Ca5Sb3F (space group Pnma); r²SCAN; ε∞ (r2SCAN): 8.39